DFT results

DFT (PBEsol) run on zinc blende gallium antimonide, (110)-plane biaxial strain: +3% finished: strain energy = 16.71 meV per atom, mean biaxial stress (tension positive) = 3.043 GPa
r2SCAN meta-GGA run on rhombohedral In2Al5As5Sb2 (space group R3m) finished: orientationally averaged effective hole mass (harmonic average) = 0.214 m_0
HSE06 hybrid DFT run on monoclinic SrSnSe2 (space group Cm) finished: calculated E_gap = 0.8 eV
r2SCAN meta-GGA run on tetragonal AuCu3 (space group I4/mmm) finished: a-axis lattice constant = 3.738 Å, unit cell dimension c = 7.465 Å, mass density = 12.34 g/cm³, average distance from each atom to its closest neighbor = 2.641 Å
HSE06 hybrid DFT run on trigonal lutetium(III) selenide (space group P-3m1) finished: calculated E_gap = 2.7 eV
DFT (PBEsol) run on tetragonal CaRhCoP2 (space group I-4m2), shear strain of +3% between the [110] and [001] directions finished: lowest optical-branch frequency at the BZ center (negative for an imaginary mode) = 138.9 cm^-1
optPBE-vdW run on BaPb2S3 (space group Immm) (remark: doubtful: it includes the strain energy of another functional's geometry) finished: heat of formation = -1.2 eV atom⁻¹
SevenNet-l3i5 (machine-learned potential) run on hexagonal In2CN2O2 (space group P6_3/mmc) (remark: without LO-TO splitting) finished: top zone-centre optical mode = 2216 cm^-1
r²SCAN+rVV10 run on trigonal MnNiPdSe6 (space group P312) (remark: not the ground state) finished: heat of formation = -0.4 eV atom⁻¹
DFT-LDA run on cubic Zn2Si (space group Fm-3m), (001)-plane biaxial strain: -2% finished: V/N = 16 A^3/atom
DFT (PBEsol) run on orthorhombic boron sulfide (space group Cmc2_1), +1% uniaxial deformation along [100], cell otherwise fixed finished: total (electronic + ionic) dielectric constant = 9
SCAN run on VPt3 (space group Pm-3m) finished: calculated E_gap = 0.0 eV
r2SCAN meta-GGA run on orthorhombic Sr2MgBi2 (space group Cmc2_1) finished: heat of formation = -1.0 eV atom⁻¹
DFT (PBEsol) run on CsKCd2As2 (space group P4mm) finished: calculated E_gap = 0.2 eV
MACE-MPA-0 (machine-learned potential) run on Ti2NbSb (space group P4/mmm) finished: elastic stiffness constant C44 = 56.38 GPa, Poisson's ratio νH in the Hill approximation = 0.332, longitudinal sound velocity vl (polycrystalline) = 5.406 km s⁻¹, S-wave velocity of the polycrystalline material = 2.711 km s⁻¹, Debye temperature derived from elastic moduli = 343.3 K
PET-OMat-S (machine-learned potential) run on orthorhombic YCuAg (space group Cmcm) finished: compression modulus = 76 GPa